Computed values

PET-MAD-S 1.6 (machine-learned potential) gives TiSn3S7Te (R3m) a lowest zone-center optical phonon frequency (negative if imaginary) of 55.42 1/cm.

PET-OMat-S (machine-learned potential) gives Au₄AgPdSn₆ (P3m1) a lowest zone-center optical phonon frequency (negative if imaginary) of 26.29 1/cm.

r²SCAN+rVV10 gives Hg₂ZnS₂Se (P3m1) ([11̄00] axis strained uniaxially by -3%) a lowest zone-center optical phonon frequency (negative if imaginary) of 15.46 1/cm.

DFT (r2SCAN) predicts that CdHgZnS3 (P3m1) (+2% biaxial strain in the (0001) plane) has a lowest zone-center optical phonon frequency (negative if imaginary) of 29.70 1/cm.

MACE-MPA-0+D3(BJ) (machine-learned potential) predicts that CaMgPI (R3m) has a lowest zone-center optical phonon frequency (negative if imaginary) of 75.89 1/cm.

DFT-PBE gives cubic cesium lead fluoride (Pm3̄m) ((001) in-plane biaxial strain of -2%) (remark: doubtful) a lowest zone-center optical phonon frequency (negative if imaginary) of -87.32 1/cm.

DFT-PBEsol gives Rb₂KNbO₈ (I4̄2m) a lowest zone-center optical phonon frequency (negative if imaginary) of 40.70 1/cm.

DFT-PBEsol gives Sn₄SSe₃ (P4/mmm) a lowest zone-center optical phonon frequency (negative if imaginary) of -39.90 1/cm.